Simulation summary

With r2SCAN meta-GGA, we obtain for Sr2Au3InGe4 (P-4m2) a B0 of 75 GPa.